crystal, system, theory, remark, ΔE_uptake of the ligand [eV]
fluorinated α-phase Al2O3(0001) with 10.2 F per square nanometre, "reaction Al(OCH3)* + F* + CH3OH(g) → Al(OCH3)2* + HF(g) at a top Al atom (originally bonded to 3 F and 3 O), reconstructed surface, 1.37 nm² cell", rev-vdW-DF2//r²SCAN+rVV10, "not checked against measurements; the starting site has a lower form; the surface has many rebuilt forms, and lower ones may exist", -0.15
amorphous AlF3, "reaction Al* + F* + H2(g) → AlH* + HF(g) at a top Al atom (originally bonded to 5 F), simulation cell with a 1.39 nm² cross-section parallel to the surface", r²SCAN+rVV10, not checked against measurements; one site of one small amorphous model, 1.81
beta-ZrF4 (-111), "reaction ZrCl* + F* + SiCl4(g) → ZrCl2* + SiFCl3(g) at a top Zr atom (originally bonded to 6 F), simulation cell with a 1.80 nm² cross-section parallel to the surface", RPBE//r²SCAN+rVV10, not checked against measurements, 0.27
chlorinated (-111)-oriented slab of monoclinic HfO2 with 9.2 × 10¹⁴ chlorine atoms per cm², "reaction Hf(Me2amd)* + Cl* + H(Me2amd)(g) → Hf(Me2amd)2* + HCl(g) (Me2amd = N,N'-dimethylacetamidinate) at a top Hf atom (originally bonded to 4 O and 3 Cl), simulation cell with a 1.31 nm² cross-section parallel to the surface", HSE06-D3(BJ)//r²SCAN+rVV10, not checked against measurements; includes the strain of a crowded layer; may include a rearrangement of the surface, 0.31